First-principles data

1. amorphous In-Ga-Zn oxide (In:Ga:Zn = 2:1:2), Zn atom (bonded to 4 O; 3.93 Å from the defect) at interstitial H (charge -1; as a hydroxyl; nearest metals In at 2.7 Å, Zn at 2.7 Å, Zn at 2.7 Å, Ga at 2.9 Å and Zn at 3.0 Å): LAK on r²SCAN geometries (remark: such values missed their lab check; a learned potential made the glass; metals trap two of the electrons, and in HSE06 such forms are almost never as stable as charge +1; includes a lasting rearrangement of the glass) quadrupole coupling C_Q of ⁶⁷Zn -26.1 MHz
2. hexagonal lanthana (P-3m1, No. 164), substitutional manganese impurity at the lanthanum site, charge 0, spin 2, about C1 symmetry, nucleus: O with 1 Mn at 1.89 Å and 3 La at 2.41 to 2.53 Å, 1.89 Å from the atom with the most spin, mean of 2 alike: PBEsol on HSE06 geometries isotropic ¹⁷O hyperfine coupling a -0.12 MHz, axial ¹⁷O hyperfine coupling b (A∥ = a + 2b) 2.31 MHz, quadrupole coupling eQVzz/h of ¹⁷O -2.57 MHz, net spin on the atom (in its Voronoi cell) 0.074 electrons
3. baddeleyite-type hafnia, pair made of a substitutional silicon impurity at the hafnium site and a substitutional tungsten impurity at the hafnium site, charge 0, spin 1, about C1 symmetry, nucleus: O with 1 W at 2.05 Å and 2 Hf at 2.07 to 2.13 Å, 2.05 Å from the atom with the most spin: DFT-HSE06 principal ¹⁷O hyperfine value (smallest in size) -1.37 MHz, principal ¹⁷O hyperfine value (middle in size) 1.77 MHz, principal ¹⁷O hyperfine value (largest in size) 6.81 MHz, core-polarization part of the isotropic ¹⁷O hyperfine coupling 1.25 MHz
4. α-cristobalite SiO2(101) with 4.9 F per nm², then modified (added HF: 3.7 per nm²), recoil ejection of SiF2(OH) from the surface, kick along the outward normal to the group SiF2(OH) as a whole, which has 1 Si-O bond to the surface and whose Si lies 1.03 Å below the highest atom, 1.63 nm² cell at 0 K, one trajectory after a recoil of 13.49 eV: r²SCAN molecular dynamics magnetic moment within the SiF2(OH)'s atomic spheres (at 124.43 fs) 0.34 μB
5. vitreous GeSe2, reaction Ge-Se + HF → Ge-F + H-Se of one molecule with one Ge-Se bond, attack on the Ge of an GeSe2 unit at one 2.44 Å bond chosen for a low saddle point, leaving Se shared by 2 Ge with a bridging angle of 94°: transition-state theory on r²SCAN+rVV10 (remark: not checked against measurements; a learned potential made the glass; the attacked bond doesn't fully break; no tunnelling or back reaction) log10 of the prefactor in s⁻¹ (including the zero-point term, 25 °C) 13.9, log10 of the rate constant in s⁻¹ (once the molecule is beside the bond, 400 °C) 6.9, log10 of the rate per bond in s⁻¹ (in equilibrium with the gas at 1 bar, 400 °C) 3.5, log10 of the prefactor in s⁻¹ (including the zero-point term, 400 °C) 12.8, log10 of the rate constant in s⁻¹ (once the molecule is beside the bond, 900 °C) 9.1, log10 of the rate per bond in s⁻¹ (in equilibrium with the gas at 1 bar, 900 °C) 4.7
6. IrAl (Pm-3m, No. 221), vacancy-mediated migration of manganese, substitutional on the Ir site, paired with V_Ir: DFT-r2SCAN (remark: not checked against measurements; the ideal crystal is unstable in this method; may not be converged with the cell's size) solute-vacancy binding energy (positive if they attract) -0.27 eV
7. (Na, Ta) co-substituted perovskite CaTiO3 (4 Na on Ca sites and 4 Ta on Ti sites per 8 formula units), stress-free P1 structure, one SQS configuration, axes of the pseudocubic cell with a ≤ b ≤ c: DFT-PBEsol (remark: not checked against measurements; the perovskite cell's tilts and polarity may come from its cation order; includes local shifts around the defects) mean polar displacement of Ti along a 0.002 Å, mean polar displacement of Ti along b 0.031 Å, mean polar displacement of Ti along c 0.088 Å
8. β-Si3N4(0001) with 6.0 NH2 and 6.0 NH per nm², band of the rock of NH2 bonded to Si (one mode per cell) at the reacting site before the step N-H* + N-HfCl3* → (N)2HfCl2* + HCl (earlier: HfCl4 binds at N-H and loses Cl as HCl), 1.5 nm² cell: rev-vdW-DF2 (remark: not checked against measurements; less sure, as it couples to atoms that were held) infrared intensity (per cell, field normal to the surface) 0.5 km/mol